Simulation summary

DFT (r2SCAN) gives In2GaBAs4 (I-42m) a volumetric mass density of 5.559 g cm⁻³, an average nearest-neighbour interatomic distance of 2.301 Å, a lattice constant a of 5.628 Å, a c of 11.50 Å and a mean distance d_avg of the 4 nearest atoms from the B site of 2.133 Å.

DFT (r2SCAN) gives magnesium tantalate (Cmmm) a volumetric mass density of 7.742 g cm⁻³, an average nearest-neighbour interatomic distance of 1.951 Å, a lattice constant a of 6.607 Å, a unit-cell parameter b of 6.724 Å, a c of 9.312 Å and a mean distance d_avg of the 6 nearest atoms from the Mg site of 2.100 Å.

DFT-PBEsol gives Sn3SeTe2 (P3m1) (P3m1 order with 33% unlike pairs) a volumetric mass density of 6.543 g cm⁻³ and an average nearest-neighbour interatomic distance of 3.055 Å.

DFT-PBEsol gives Cr2Fe (P-3m1) a volumetric mass density of 8.039 g cm⁻³, an average nearest-neighbour interatomic distance of 2.381 Å, a lattice constant a of 4.002 Å, a c of 2.381 Å and a d_min(Fe–any atom) of 2.381 Å.

DFT (r2SCAN) gives Mg6MnAs2 (P-62m) a volumetric mass density of 3.220 g cm⁻³, an average nearest-neighbour interatomic distance of 2.777 Å, a lattice constant a of 7.196 Å, a c of 4.032 Å and an average Mg-site bond length (first coordination sphere) of 3.079 Å.

DFT (r2SCAN) gives Cu12Si5 (R32) a volumetric mass density of 7.308 g cm⁻³, an average nearest-neighbour interatomic distance of 2.433 Å, a lattice constant a of 6.875 Å, a c of 15.04 Å and an average Cu-site bond length (first coordination sphere) of 2.636 Å.

r2SCAN+D3(BJ) predicts that Pd4Te3SeCl8 (Cm) has a volumetric mass density of 5.234 g cm⁻³, an average nearest-neighbour interatomic distance of 2.492 Å, a lattice constant a of 13.24 Å, a unit-cell parameter b of 7.595 Å, a c of 8.382 Å and a lattice angle β of the conventional cell of 118.2 °.

r2SCAN+D3(BJ) predicts that MgZrO3 (P4mm) has a volumetric mass density of 3.894 g cm⁻³, an average nearest-neighbour interatomic distance of 2.009 Å, a lattice constant a of 3.926 Å, a c of 4.523 Å and a mean distance d_avg of the 5 nearest atoms from the Zr site of 2.030 Å.

DFT (r2SCAN) predicts that RuCo5 (Cmmm) has a volumetric mass density of 9.499 g cm⁻³, an average nearest-neighbour interatomic distance of 2.487 Å, a lattice constant a of 3.602 Å, a unit-cell parameter b of 10.72 Å, a c of 3.585 Å and a mean distance d_avg of the 12 nearest atoms from the Ru site of 2.560 Å.

DFT-PBEsol gives Ba4Sr6PdAu (Pmmm) a volumetric mass density of 3.932 g cm⁻³, an average nearest-neighbour interatomic distance of 3.457 Å, a lattice constant a of 4.398 Å, a unit-cell parameter b of 6.048 Å, a c of 21.89 Å and a mean distance d_avg of the 6 nearest atoms from the Au site of 3.060 Å.

DFT-PBEsol gives C4H7I2NSe2 (Cc) a volumetric mass density of 3.202 g cm⁻³, an average nearest-neighbour interatomic distance of 1.443 Å, a lattice constant a of 16.74 Å, a unit-cell parameter b of 5.981 Å, a c of 12.73 Å and a lattice angle β of the conventional cell of 128.5 °.

DFT (r2SCAN) gives Au2CdGeSe3Te (Cm) a volumetric mass density of 7.199 g cm⁻³, an average nearest-neighbour interatomic distance of 2.492 Å, a lattice constant a of 8.658 Å, a unit-cell parameter b of 8.445 Å, a c of 7.304 Å and a lattice angle β of the conventional cell of 125.4 °.

DFT-PBEsol predicts that MnPdCo3Ni3 (Amm2) has a volumetric mass density of 9.518 g cm⁻³, an average nearest-neighbour interatomic distance of 2.466 Å, a lattice constant a of 3.558 Å, a unit-cell parameter b of 6.978 Å, a c of 7.226 Å and a mean distance d_avg of the 12 nearest atoms from the Pd site of 2.522 Å.

hybrid DFT (HSE06) gives BaPbMo2O8 (I-4) a volumetric mass density of 5.755 g cm⁻³, an average nearest-neighbour interatomic distance of 1.919 Å, a lattice constant a of 5.550 Å, a c of 12.45 Å and a mean distance d_avg of the 8 nearest atoms from the Ba site of 2.741 Å.

r2SCAN+rVV10 predicts that SnMgSeTe (P63mc) has a volumetric mass density of 4.648 g cm⁻³, an average nearest-neighbour interatomic distance of 2.742 Å, a lattice constant a of 4.220 Å, a c of 16.19 Å and a mean distance d_avg of the 3 nearest atoms from the Mg site of 2.539 Å.

r2SCAN+rVV10 gives CoPSe4 (C2/m) a volumetric mass density of 5.603 g cm⁻³, an average nearest-neighbour interatomic distance of 2.367 Å, a lattice constant a of 11.87 Å, a unit-cell parameter b of 3.453 Å, a c of 5.964 Å and a lattice angle β of the conventional cell of 100.2 °.